Relaxed structures from a DFT study of vanadium (V, which isn't a vacancy) on Si's site in SiGe (F-43m); an ordered alloy

They can include metastable forms, forms that only their symmetry keeps from distorting, and reference structures, such as a clean host or a free molecule. Many lattices were held, and may come from another functional. Learned potentials proposed many of the starting structures, and made any amorphous part.

A supercell with the defect (108 Ge, 107 Si and 1 V atoms, charge -1, net moment 2 μB), relaxed in HSE06:
216
Lattice="-0.0001 0 -16.6403 16.6402 0 0.0001 0 -16.6402 0" pbc="T T T"
Ge 16.598 -16.598 -16.599
Ge 2.806 -2.807 -16.607
Si 6.929 -15.258 -15.258
Si 12.481 -15.253 -15.253
Si 4.156 -12.484 -15.257
Si 9.706 -12.48 -15.253
Si 15.253 -12.481 -15.253
Si 1.387 -9.706 -15.254
Si 6.933 -9.707 -15.253
Si 12.48 -9.706 -15.253
Si 4.16 -6.932 -15.253
Si 9.707 -6.933 -15.253
Si 15.258 -6.929 -15.258
Si 6.932 -4.161 -15.253
Si 12.484 -4.156 -15.258
Si 9.706 -1.387 -15.254
Si 1.37 -15.239 -15.239
Si 1.407 -4.172 -15.241
Si 4.172 -1.407 -15.242
Si 15.239 -1.37 -15.239
Ge 5.545 -13.869 -13.869
Ge 11.094 -13.867 -13.867
Ge 2.775 -11.093 -13.867
Ge 8.319 -11.094 -13.866
Ge 13.867 -11.094 -13.867
Ge -0.001 -8.32 -13.867
Ge 5.546 -8.32 -13.867
Ge 11.094 -8.319 -13.866
Ge 2.769 -5.563 -13.851
Ge 8.319 -5.546 -13.867
Ge 13.869 -5.545 -13.869
Ge 0.002 -2.773 -13.878
Ge 5.563 -2.769 -13.851
Ge 11.093 -2.775 -13.867
Ge 2.773 -0.003 -13.879
Ge 8.32 0.001 -13.867
Ge 0.005 -13.85 -13.849
Ge 13.85 -0.005 -13.849
Si 4.156 -15.258 -12.485
Si 9.706 -15.253 -12.48
Si 15.253 -15.253 -12.48
Si 1.387 -12.468 -12.468
Si 6.931 -12.482 -12.482
Si 12.481 -12.481 -12.48
Si 4.16 -9.707 -12.48
Si 9.707 -9.707 -12.48
Si 15.253 -9.706 -12.481
Si 1.387 -6.944 -12.469
Si 6.932 -6.933 -12.481
Si 12.482 -6.932 -12.482
Si 4.16 -4.16 -12.482
Si 9.707 -4.16 -12.481
Si 15.258 -4.156 -12.484
Si 1.386 -1.386 -12.486
Si 6.944 -1.387 -12.469
Si 12.468 -1.387 -12.468
Ge 2.775 -13.867 -11.094
Ge 8.319 -13.866 -11.094
Ge 13.867 -13.867 -11.093
Ge -0.001 -11.088 -11.087
Ge 5.547 -11.094 -11.094
Ge 11.094 -11.094 -11.094
Ge 2.774 -8.325 -11.088
Ge 8.319 -8.32 -11.094
Ge 13.866 -8.319 -11.094
Ge -0.001 -5.547 -11.094
Ge 5.546 -5.546 -11.094
Ge 11.094 -5.547 -11.095
Ge 2.772 -2.772 -11.096
Ge 8.325 -2.774 -11.089
Ge 13.867 -2.775 -11.094
Ge 0.001 -0.001 -11.095
Ge 5.547 0.001 -11.094
Ge 11.088 0.001 -11.087
Si 1.387 -15.254 -9.707
Si 6.933 -15.253 -9.707
Si 12.481 -15.253 -9.706
Si 4.16 -12.48 -9.707
Si 9.707 -12.481 -9.706
Si 15.253 -12.481 -9.706
Si 1.387 -9.706 -9.707
Si 6.933 -9.707 -9.707
Si 12.481 -9.707 -9.707
Si 4.16 -6.933 -9.707
Si 9.707 -6.933 -9.707
Si 15.253 -6.933 -9.707
Si 1.387 -4.16 -9.707
Si 6.933 -4.16 -9.707
Si 12.48 -4.161 -9.707
Si 4.159 -1.387 -9.707
Si 9.706 -1.387 -9.707
Si 15.254 -1.387 -9.707
Ge -0.001 -13.867 -8.319
Ge 5.546 -13.867 -8.32
Ge 11.095 -13.867 -8.318
Ge 2.774 -11.087 -8.327
Ge 8.32 -11.094 -8.319
Ge 13.866 -11.095 -8.318
Ge -0.001 -8.326 -8.326
Ge 5.547 -8.319 -8.319
Ge 11.094 -8.32 -8.32
Ge 2.774 -5.547 -8.32
Ge 8.319 -5.547 -8.319
Ge 13.867 -5.546 -8.319
Ge 0.001 -2.773 -8.318
Ge 5.547 -2.775 -8.32
Ge 11.087 -2.774 -8.326
Ge 2.773 -0.001 -8.318
Ge 8.326 0.001 -8.326
Ge 13.867 0 -8.319
Si 4.161 -15.253 -6.932
Si 9.708 -15.253 -6.933
Si 15.258 -15.258 -6.929
Si 1.387 -12.467 -6.946
Si 6.933 -12.481 -6.933
Si 12.482 -12.483 -6.931
Si 4.161 -9.706 -6.933
Si 9.707 -9.707 -6.933
Si 15.253 -9.708 -6.933
Si 1.387 -6.945 -6.946
Si 6.932 -6.932 -6.932
Si 12.481 -6.933 -6.933
Si 4.156 -4.156 -6.93
Si 9.706 -4.161 -6.933
Si 15.253 -4.161 -6.932
Si 1.387 -1.387 -6.929
Si 6.945 -1.387 -6.946
Si 12.467 -1.387 -6.946
Ge 2.768 -13.848 -5.566
Ge 0.005 -5.564 -5.563
Ge 13.848 -2.768 -5.565
Ge 5.565 -0.006 -5.564
Ge 8.32 -13.867 -5.546
Ge 13.87 -13.87 -5.544
Ge -0.001 -11.094 -5.546
Ge 5.546 -11.094 -5.546
Ge 11.095 -11.095 -5.547
Ge 2.775 -8.32 -5.546
Ge 8.319 -8.319 -5.547
Ge 13.867 -8.32 -5.546
Ge 5.545 -5.545 -5.544
Ge 11.094 -5.546 -5.546
Ge 2.772 -2.772 -5.537
Ge 8.32 -2.775 -5.546
Ge 0.003 -0.002 -5.535
Ge 11.094 0 -5.546
Si 6.933 -15.253 -4.161
Si 12.485 -15.258 -4.155
Si 1.406 -15.239 -4.175
Si 4.161 -12.481 -4.161
Si 9.707 -12.481 -4.161
Si 15.258 -12.485 -4.155
Si 1.387 -9.707 -4.16
Si 6.933 -9.706 -4.161
Si 12.481 -9.708 -4.16
Si 4.156 -6.929 -4.156
Si 9.706 -6.933 -4.161
Si 15.253 -6.933 -4.161
Si 1.37 -4.174 -4.174
Si 6.929 -4.156 -4.156
Si 12.481 -4.161 -4.16
Si 4.174 -1.37 -4.174
Si 9.707 -1.387 -4.16
Si 15.239 -1.405 -4.175
Ge 2.814 -16.598 -2.815
Ge 0.003 -13.879 -2.771
Ge 5.564 -13.85 -2.768
Ge 11.094 -13.867 -2.774
Ge 2.773 -11.096 -2.772
Ge 8.326 -11.088 -2.774
Ge 13.867 -11.095 -2.774
Ge 0.001 -8.318 -2.772
Ge 5.547 -8.32 -2.774
Ge 11.087 -8.327 -2.775
Ge 13.85 -5.565 -2.768
Ge 2.773 -5.536 -2.771
Ge 8.319 -5.547 -2.774
Ge 5.535 -2.773 -2.771
Ge 11.095 -2.773 -2.772
Ge 16.599 -2.814 -2.815
Ge 8.318 -0.001 -2.772
Ge 13.879 -0.002 -2.771
Si 9.707 -15.254 -1.387
Si 4.174 -15.239 -1.403
Si 15.238 -15.238 -1.367
Si 1.387 -12.484 -1.387
Si 6.945 -12.468 -1.386
Si 12.467 -12.467 -1.387
Si 4.16 -9.706 -1.387
Si 9.706 -9.706 -1.386
Si 15.254 -9.707 -1.386
Si 1.386 -6.928 -1.387
Si 6.944 -6.945 -1.386
Si 12.468 -6.945 -1.386
Si 4.172 -4.172 -1.367
Si 9.706 -4.16 -1.387
Si 15.239 -4.174 -1.403
V 1.379 -1.379 -1.394
Si 6.928 -1.386 -1.387
Si 12.484 -1.387 -1.387
Ge 2.772 -13.876 -0.002
Ge 8.32 -13.867 0.002
Ge 13.848 -13.848 -0.005
Ge 0.001 -11.095 0
Ge 5.547 -11.093 0.001
Ge 11.087 -11.087 0.001
Ge 2.772 -8.317 -0.001
Ge 8.325 -8.325 0.001
Ge 13.867 -8.32 0.001
Ge 5.563 -5.563 -0.005
Ge 0.003 -5.535 0
Ge 11.093 -5.547 0.001
Ge 8.317 -2.772 -0.001
Ge 13.877 -2.772 -0.002
Ge 5.535 -0.003 0
Ge 11.095 -0.001 -0.001
